Computed values

With r²SCAN+rVV10, we obtain for a surface Pt atom (bonded to 9 Pt, and to O of the adsorbate; 0.1 Å above the adsorbate-free surface's top heavy atom) beside the adsorbed product of the step MoO2Cl2 → MoO2Cl* + Cl* on clean Pt(111) (coverage 0.94 per nm²) (remark: the program warned about the relaxation's electronic state; the product may have lower forms) a shortest Pt–Pt bond length of 2.71 Å, a length of the longest platinum–platinum bond of 2.94 Å and a r(Pt_surf–O_ads) of 2.11 Å.